Computed values

rev-vdW-DF2 gives an ordered monolayer of the thiol C11H22S (R-SH → RS* + ½ H2, R = undec-10-enyl) on adsorbate-free Cu(111) surface (surface density 4.55 molecules per nm², 1 in each cell) (remark: without the metal adatoms that real thiolates bind) a number of gauche dihedrals in the tail chains of 0 per cell, a ⟨N<sub>bonds</sub>⟩ (molecule–surface) of 2 per molecule and a mean bond length between adsorbate S and surface Cu of 2.29 Å. rev-vdW-DF2 gives an ordered monolayer of the alcohol C8H18O (R-OH → RO* + H*, R = octyl, H* on a surface anion) on bare (-111)-oriented monoclinic HfO<sub>2</sub> surface (surface density 4.58 molecules per nm², 2 in each cell) (remark: protons moved, so the layer isn't quite the equation's product) a number of gauche dihedrals in the tail chains of 0 per cell, a ⟨N<sub>bonds</sub>⟩ (molecule–surface) of 1 per molecule and a mean bond length between adsorbate O and surface Hf of 2.17 Å. rev-vdW-DF2 gives an ordered monolayer of the thiol C12H26S (R-SH → RS* + ½ H2, R = dodecyl) on adsorbate-free TiN(100) (surface density 3.74 molecules per nm², 1 in each cell) a number of gauche dihedrals in the tail chains of 0 per cell, a ⟨N<sub>bonds</sub>⟩ (molecule–surface) of 2 per molecule and a mean bond length between adsorbate S and surface Ti of 2.63 Å. rev-vdW-DF2 gives an ordered monolayer of the thiol C8H18S (R-SH → RS* + H*, R = octyl, H* on a surface anion) on bare Cu2O(111) (4.84 molecules per nm², 3 per cell) (remark: a non-stoichiometric surface may be more stable; the molecules pull a cation off the surface, and may etch it) a number of gauche dihedrals in the tail chains of 0 per cell, a ⟨N<sub>bonds</sub>⟩ (molecule–surface) of 2 per molecule and a mean bond length between adsorbate S and surface Cu of 2.16 Å.